Simulation summary

[r2SCAN meta-GGA] TiMo3 in P4/mmm: electronic DOS in a window of about ±0.2 eV centered on the Fermi energy = 0.776 states/eV per atom, average band velocity magnitude at E_F = 5.603 10⁵ m/s, isotropically averaged Drude plasma energy = 7.485 eV, Drude plasma frequency for light polarized in the basal plane = 7.437 eV, bare c-axis plasma frequency ω_p,c = 7.579 eV, direction-averaged ρλ = 6.437 10⁻¹⁶ Ω m²